{"compound": "tetragonal TiIr2Ga", "space_group": "I4/mmm, #139", "system": "neutral interstitial B, 32-atom supercell, referenced to the pure elements", "method": "DFT-PBEsol", "defect formation enthalpy ΔH_f [eV]": 1.67}
{"compound": "tetragonal Na2H4AlO4Cl", "space_group": "P4/nmm, #129", "system": "neutral Al on the Na site, 48-atom supercell, referenced to the pure elements", "method": "PET-OMat-S (machine-learned potential)", "remark": "doubtful: the cell's symmetry or starting geometry may have kept it from a lower structure", "defect formation enthalpy ΔH_f [eV]": 2.57}
{"compound": "orthorhombic Ag14GaSn", "space_group": "Amm2, #38", "system": "neutral Ag-site vacancy (site 7 of 7), 32-atom supercell, referenced to the pure elements", "method": "DFT-r2SCAN", "defect formation enthalpy ΔH_f [eV]": 0.67}
{"compound": "tetragonal TiNb2Sb", "space_group": "P4_2/mmc, #131", "system": "neutral Ti on the Nb site, 32-atom supercell, referenced to the pure elements", "method": "r2SCAN+SOC", "remark": "doubtful: it includes the strain energy of another functional's geometry", "defect formation enthalpy ΔH_f [eV]": -0.12}
{"compound": "trigonal Mg3RhAg2", "space_group": "P-3m1, #164", "system": "neutral Rh-site vacancy, 48-atom supercell, referenced to the pure elements", "method": "DFT-HSE06", "remark": "doubtful: it includes the strain energy of another functional's geometry", "defect formation enthalpy ΔH_f [eV]": 1.46}
{"compound": "monoclinic ScHf2TaC4", "space_group": "P2/m, #10", "system": "neutral Hf-site vacancy (site 1 of 2), 32-atom supercell, referenced to the pure elements", "method": "DFT-PBEsol", "defect formation enthalpy ΔH_f [eV]": 9.20}
{"compound": "trigonal Ni6AuAg3In2", "space_group": "P3m1, #156", "system": "neutral In-site vacancy (13-fold site), 36-atom supercell, referenced to the pure elements", "method": "DFT-HSE06", "remark": "doubtful: it includes the strain energy of another functional's geometry", "defect formation enthalpy ΔH_f [eV]": 2.27}
{"compound": "tetragonal RuPt12Pd3", "space_group": "P4/mmm, #123", "system": "neutral interstitial C, 32-atom supercell, referenced to the pure elements", "method": "DFT-HSE06", "remark": "doubtful: it includes the strain energy of another functional's geometry", "defect formation enthalpy ΔH_f [eV]": 1.54}